1. Ti4VCo5 in P4/mmm: DFT (r2SCAN) Fermi-level density of states 0.51 per eV per atom